DFT results

[rev-vdW-DF2//r²SCAN+rVV10] CO on unterminated Ge(111)-(2×2) adatom/rest-atom surface, undissociated, 0.60 molecules/nm² (remark: the same calculation in r2SCAN+rVV10 missed its lab check; at best metastable, as a reacted form is lower in r2SCAN+rVV10): adsorption energy (negative if bound) = -0.17 eV
[r²SCAN+rVV10//rev-vdW-DF2] O3 adsorbed on a (111) iridium surface already carrying 1.2 ethylcyclopentadienyl ligands per square nanometer, supercell area of 1.61 nm² (remark: the same calculation in rev-vdW-DF2 missed its lab check on clean surfaces; an adsorbed state may be short-lived; it may split as it lands): adsorption energy (negative if bound) = -3.39 eV
[rev-vdW-DF2] Ru(EtCp)(dmpd) adsorbed on Ru(10-15) precovered with 1.2 (EtCp) per nm², 1.69 nm² cell, dmpd: 2,4-dimethylpentadienyl (remark: this method missed its lab check on clean surfaces): adsorption energy (negative if bound) = -3.77 eV, change in adsorption energy from the clean surface (positive if weaker) = 0.36 eV
[RPBE//rev-vdW-DF2] Cu(P(CH3)3)(acac) adsorbed on Al-terminated θ-CuAl2(001) precovered with 5.5 CH3 per nm², 1.83 nm² cell, acac: acetylacetonate (remark: the same calculation in rev-vdW-DF2 missed its lab check on clean surfaces; the surface itself rearranges; the layer rearranges into a higher form than its reference, and a lower one may exist; it may split as it lands): adsorption energy (negative if bound) = 0.39 eV
[r²SCAN+rVV10//rev-vdW-DF2] AlCl3 adsorbed on Al-terminated Al3Ta(110) precovered with 5.7 I per nm², 1.4 nm² cell (remark: the same calculation in rev-vdW-DF2 missed its lab check on clean surfaces): adsorption energy (negative if bound) = -1.18 eV
[r²SCAN+rVV10//rev-vdW-DF2] Ti(CH3)2Cp2 adsorbed on Si-terminated C54-TiSi2(111) precovered with 5.5 I per nm², supercell area of 1.82 nm² (remark: the same calculation in rev-vdW-DF2 missed its lab check on clean surfaces; the surface itself rearranges): adsorption energy (negative if bound) = -0.63 eV, change in adsorption energy from the clean surface (positive if weaker) = 0.07 eV
[RPBE//rev-vdW-DF2] Si2Cl6 adsorbed on Si-terminated CoSi2(111) precovered with 1.8 PF3 per nm², 1.12 nm² cell (remark: the same calculation in rev-vdW-DF2 missed its lab check on clean surfaces): adsorption energy (negative if bound) = 0.32 eV, change in adsorption energy from the clean surface (positive if weaker) = -0.05 eV
[ωB97M-V//r²SCAN+rVV10] O3 adsorbed on GaN(10-10) with one OH on each top Ga and one H on each top N, undissociated, 1.01 molecules/nm² (remark: not checked against measurements): adsorption energy (negative if bound) = -0.35 eV